Computed values

TaMoN (P4/nmm), Sb substituting for Ta, 1 in 8 by AM05 => mean density of states in a window of roughly ±0.4 eV centred on EF 0.295 states/eV per atom
rhombohedral Zn2AuY4Mg (R-3m), In-for-Mg substitution (In_Mg), substitution level 1/4 by r2SCAN meta-GGA => mean density of states in a window of roughly ±0.4 eV centred on EF 0.677 states/eV per atom
rhombohedral HfCuNS (R-3m), I-for-S substitution (I_S), substitution level 1/8 by optPBE-vdW => substitutional energy 1.84 eV
Ti2ZnGe3 (Amm2), (010) surface, 7.3 Å film by HSE06 hybrid DFT (remark: doubtful: the cells may differ in a second way, such as a distortion that only some of them made, so their differences needn't come from the stated change) => electron work function 3.89 eV
rhombohedral PtSnTiS6 (R3), ultrathin sheet, 2L by r2SCAN+D3(BJ) => average nearest-neighbor distance ⟨dNN⟩ 2.409 Å, thickness between the outermost atoms 8.558 Å, mean interlayer d-spacing 5.780 Å
hexagonal In2CuCo (P6/mmm), Cd-for-In substitution (Cd_In) (next to 6 Cu), substitution level 1/18 by GGA-PBEsol => substitutional energy 0.19 eV
tetragonal MoTi2Mg (P4/mmm), (110) slab, 4.5 Å thick by GGA-PBEsol => surface energy σ 1.82 J/m²
monoclinic TaHf3Se8 (P2/m) by rev-vdW-DF2 => average volume per atom 24.1 Å³ per atom
tetragonal Ga2CuTa (P4/mmm), Cd-for-Ga substitution (Cd_Ga), substitution level 1/16 by r2SCAN meta-GGA => mean density of states in a window of roughly ±0.4 eV centred on EF 0.217 states/eV per atom
Mg2Al2S2Se3, neutral Se vacancy (6-fold site) in a sheet, 36-atom cell, from the pure elements by r2SCAN meta-GGA => energy of formation 4.43 eV
orthorhombic Al3Ni13 (Amm2), Pb-for-Al substitution (Pb_Al) (next to 2 Al and 10 Ni), substitution level 1/6 by GGA-PBEsol (remark: doubtful) => net magnetic moment of the simulation cell (spin only) 3.285 Bohr magnetons
tetragonal PdEuGe3 (I4mm), (100) slab, 6.6 Å thick by GGA-PBEsol => magnetic moment per atom 1.39 Bohr magnetons per atom
SrO2 (C2/c), (010) surface, 5.7 Å film by SevenNet-0 (machine-learned potential) => surface energy σ 0.91 J/m²
monoclinic CdPbI4 (C2/m), ultrathin sheet, 2L by PET-OMat-S+D3(BJ) (machine-learned potential) => cleavage energy Ecl 0.20 J/m²
rhombohedral Zn3Sr3Si2Ge (R32) by GGA-PBEsol => computed band gap 0.00 eV
orthorhombic CuTi5 (Cmmm), (100) slab, 6.0 Å thick by HSE12 => electron work function 3.81 eV
TiIrZnGa (F-43m), Sn substituting for Ga, 1 in 8 by r2SCAN meta-GGA => substitutional energy 1.25 eV
monoclinic GaInSe3 (C2/m), ultrathin sheet, 2L by HSE06+D3(BJ) => ionization potential (IP) 6.63 eV
MgSc2Au2 (P4/mbm) by GGA-PBEsol => formation energy per atom -0.71 eV per atom
trigonal Bi3Sn3Cu4Au2 (P3m1), neutral B interstitial (B_i), 36-site supercell, all Δμ = 0 relative to the elemental phases by HSE06 hybrid DFT (remark: doubtful: it includes the strain energy of another functional's geometry) => energy of formation 2.45 eV
trigonal MoTiW2S8 (P3m1), vanadium-for-Mo substitution, substitution level 1/4 by BEEF-vdW => mean density of states in a window of roughly ±0.4 eV centred on EF 0.212 states/eV per atom
orthorhombic Ga3Zn4Ba2Ge (C222) by HSE06 hybrid DFT => mean density of states in a window of roughly ±0.4 eV centred on EF 0.377 states/eV per atom
InSeS (P21/c) by AM05 => computed largest spacing between adjacent energy levels near the Fermi level 1.328 eV, computed ε(lowest unoccupied) − ε(highest occupied) 1.328 eV
tetragonal AgTbTe2 (P-421m) by PBEsol+U (remark: not the ground state) => largest on-site spin moment 5.920 Bohr magnetons
orthorhombic Ge7C (Imm2), Mn-for-Ge substitution (Mn_Ge) (site 5 of 7), substitution level 1/28 by r2SCAN0 (remark: doubtful: the moment doesn't fit the electron count, so bands are partly filled on this k-mesh) => computed ε(lowest unoccupied) − ε(highest occupied) 0.000 eV, net magnetic moment of the simulation cell (spin only) 3.5 Bohr magnetons, largest on-site spin moment 3.680 Bohr magnetons
hexagonal InTi2N (P63/mmc) by r2SCAN meta-GGA => mean density of states in a window of roughly ±0.4 eV centred on EF 0.504 states/eV per atom
orthorhombic MoW5Ta6 (Immm), (010) slab, 13.6 Å thick by HSE06 hybrid DFT => mean density of states in a window of roughly ±0.2 eV centred on EF 0.633 states/eV per atom
PdGaF6 (P-1), neutral F vacancy (site 3 of 3), 32-atom cell, from the pure elements by r2SCAN meta-GGA => energy of formation 2.31 eV
Cu3Au-type Pt3V, Mg-for-Pt substitution (Mg_Pt), Mg doping level: 8.33% by TM => mean density of states in a window of roughly ±0.4 eV centred on EF 0.863 states/eV per atom, spin polarization P close to the Fermi level 76.35 %, net magnetic moment of the simulation cell (spin only) 6.458 Bohr magnetons, largest on-site spin moment 1.602 Bohr magnetons
Ga2Al2P3As (Pm), neutral Ga interstitial, 32-atom cell, from the pure elements by DFT-LDA (remark: doubtful: it includes the strain energy of another functional's geometry) => energy of formation 2.68 eV
hexagonal IrTiGe (P63/mmc), Ta-for-Ti substitution (Ta_Ti), substitution level 1/12 by r2SCAN meta-GGA => substitutional energy 0.93 eV
orthorhombic NiTiP (Pnma), (001) slab, 13.7 Å thick by WC => mean density of states in a window of roughly ±0.2 eV centred on EF 0.892 states/eV per atom